DFT results

SnSSe in Pccm, #49 was studied in r2SCANh (remark: doubtful: it includes the strain energy of another functional's geometry), where its configurational energy relative to the ordered Ima2 structure containing 71% unlike pairs equals 1.090 meV atom⁻¹.